Calculated properties

When Na4K2I5Cl (C2/m) is calculated with HSE06, the d$_{min}$(K–first shell) is 3.090 Å and the longest K–X distance (X = first-shell neighbor) is 3.486 Å.